Formula; Space group; lab value; Method; Result
YZn3Sb3; P63/mmc; -; HSE; "calculated density 5.821 g/cm³; mean nearest-neighbour (NN) spacing 2.729 angstrom; unit-cell parameter a 4.433 angstrom; unit-cell edge length c 21.81 angstrom; mean radius of the first coordination shell around the antimony site 2.674 angstrom"
monoclinic WMo2STe2Se3; Cm; -; r²SCAN+rVV10; "calculated density 7.528 g/cm³; mean nearest-neighbour (NN) spacing 2.530 angstrom; unit-cell parameter a 17.40 angstrom; b-axis lattice constant 3.358 angstrom; unit-cell edge length c 7.084 angstrom; conventional unit cell angle β 106.4 °"
tetragonal Rb2Li2SeTe; P4mm; -; GGA-PBEsol; "calculated density 3.779 g/cm³; mean nearest-neighbour (NN) spacing 2.987 angstrom; unit-cell parameter a 4.730 angstrom; unit-cell edge length c 7.688 angstrom; mean radius of the first coordination shell around the rubidium site 3.672 angstrom"
cubic Cs2KLuCl6 (cesium potassium lutetium chloride); Fm-3m; a = 11.027 Å (elpasolite (cubic K2NaAlF6 type), powder X-ray diffraction); HSE; "calculated density 3.277 g/cm³; mean nearest-neighbour (NN) spacing 2.906 angstrom; unit-cell parameter a 11.20 angstrom; mean distance between the lutetium site and the 6 closest atoms 2.588 angstrom"
tetragonal BaMgAg intermetallic; P4/nmm; -; r²SCAN; "calculated density 4.682 g/cm³; mean nearest-neighbour (NN) spacing 3.111 angstrom; unit-cell parameter a 4.733 angstrom; unit-cell edge length c 8.532 angstrom; mean distance between the silver site and the 4 closest atoms 2.889 angstrom"
hexagonal NbPdGe (niobium palladium germanide); P63mc; -; r²SCAN; "calculated density 9.410 g/cm³; mean nearest-neighbour (NN) spacing 2.611 angstrom; unit-cell parameter a 4.327 angstrom; unit-cell edge length c 5.920 angstrom; mean distance between the niobium site and the 14 closest atoms 2.915 angstrom"
cubic Li3PO4; P-43m; Li3PO4 (orthorhombic): density 2.46 g/cm³ (298 K); r²SCAN; "calculated density 1.582 g/cm³; mean nearest-neighbour (NN) spacing 1.721 angstrom; unit-cell parameter a 4.953 angstrom; mean radius of the first coordination shell around the oxygen site 1.539 angstrom"
hexagonal TaRu5 intermetallic; P-62m; -; r²SCAN; "calculated density 13.38 g/cm³; mean nearest-neighbour (NN) spacing 2.682 angstrom; unit-cell parameter a 4.756 angstrom; unit-cell edge length c 4.347 angstrom; mean distance between the tantalum site and the 12 closest atoms 2.737 angstrom"
orthorhombic Hf2CuAg intermetallic; Cmm2; -; r²SCAN; "calculated density 12.17 g/cm³; mean nearest-neighbour (NN) spacing 2.790 angstrom; Cu–neighbour distance averaged over the 9 closest atoms 2.798 angstrom; Ag–neighbour distance averaged over the 9 closest atoms 2.825 angstrom"
orthorhombic GaAl2Sb3 (gallium aluminum antimonide); C2221; -; r²SCAN; "calculated density 4.613 g/cm³; mean nearest-neighbour (NN) spacing 2.667 angstrom; unit-cell parameter a 6.168 angstrom; b-axis lattice constant 18.50 angstrom; unit-cell edge length c 6.170 angstrom; mean distance between the antimony site and the 4 closest atoms 2.671 angstrom"
monoclinic Rb2Cs2ThO4 (rubidium cesium thorium oxide); C2/m; -; r²SCAN; "calculated density 5.517 g/cm³; mean nearest-neighbour (NN) spacing 2.530 angstrom; unit-cell parameter a 13.30 angstrom; b-axis lattice constant 3.792 angstrom; unit-cell edge length c 9.841 angstrom; conventional unit cell angle β 117.3 °"
tetragonal CdPtAl5 intermetallic; P4/mmm; -; r²SCAN; "calculated density 5.950 g/cm³; mean nearest-neighbour (NN) spacing 2.657 angstrom; unit-cell parameter a 4.155 angstrom; unit-cell edge length c 7.153 angstrom; mean distance between the cadmium site and the 12 closest atoms 2.952 angstrom"